Task: estimate the r2SCANh result for BiLaCaSrO6 (Pc).
Answer: static relative permittivity 18.4

Task: estimate the r2SCAN+rVV10 result for K4SnSe4 (Pnma).
Answer: static relative permittivity 8.5

Q: What does r2SCAN+rVV10 give for AlLa3O6 (Cmc21)?
A: The static relative permittivity is 16.5.

Q: What does DFT (r2SCAN) give for Ga2ZnGeN4 (Pmn21)?
A: The static relative permittivity is 10.0.

Task: estimate the DFT (r2SCAN) result for alpha-gallium germanium telluride.
Answer: static relative permittivity 11.3

Q: What does r2SCAN, with HSE06's ε∞ give for SrFeSbO5 (C2/c)?
A: The static relative permittivity is 11.5.

Task: estimate the r2SCAN0 result for TaPbF7 (P21/m).
Answer: static relative permittivity 19.0

Task: estimate the DFT (PBEsol) result for Sn2TiO4 (P42/mbc).
Answer: static relative permittivity 74.6

Task: estimate the r2SCANh result for CdZnGe2P4 (I-4).
Answer: static relative permittivity 11.9

Task: estimate the r2SCANh result for cubic double perovskite strontium aluminum tantalate.
Answer: static relative permittivity 22.7
Measurements on it find a static permittivity of 11.78 (cubic, ordered).

Task: estimate the r2SCANh result for Sc3YO6 (Ia-3).
Answer: static relative permittivity 16.1

Q: What does r2SCANh give for Ca2Ge3O8 (C2/m)?
A: The static relative permittivity is 9.9.